Simulation summary

Calculations on Ca$_4$SeS$_3$ (space group #221) with DFT-HSE06 yield a calculated smallest direct band-gap energy E$_g$,dir of 3.30 eV, a calculated electronic band gap E$_g$ with SOC included of 3.23 eV, a calculated density of 2.91 g/cm3 and an energy above the lowest-energy combination of other phases of 13 meV per atom.
Calculations on Mg$_5$OS$_4$ (space group #119) with DFT-HSE06 yield a calculated smallest direct band-gap energy E$_g$,dir of 4.53 eV.
Calculations on BaSrV$_4$N$_8$ (space group #162) with DFT-HSE06 yield a calculated smallest direct band-gap energy E$_g$,dir of 2.37 eV and a calculated electronic band gap E$_g$ with SOC included of 2.27 eV.
Calculations on CsAuSe (space group Cmcm) with rev-vdW-DF2 yield a calculated smallest direct band-gap energy E$_g$,dir of 1.91 eV.
When K2TiO3 (Cmcm) is measured, the density is 3.1 g/cm³. With DFT-HSE06, we obtain for potassium metatitanate (K$_2$TiO$_3$) (space group #63) a calculated smallest direct band-gap energy E$_g$,dir of 5.28 eV, a calculated density of 3.02 g/cm3 and an energy above the lowest-energy combination of other phases of -33 meV per atom.
Calculations on Ti3W2O12 (space group Pbcn) with r²SCANh yield a calculated smallest direct band-gap energy E$_g$,dir of 3.68 eV, a calculated electronic band gap E$_g$ with SOC included of 3.55 eV, a calculated density of 4.21 g/cm3 and an energy above the lowest-energy combination of other phases of 111 meV per atom.
With DFT-HSE06, we obtain for SrP$_6$N$_{12}$H$_4$ (space group #42) a calculated smallest direct band-gap energy E$_g$,dir of 6.32 eV.
Calculations on beta-SeO2 (space group Pmc21) with DFT-HSE06 yield a calculated smallest direct band-gap energy E$_g$,dir of 5.45 eV.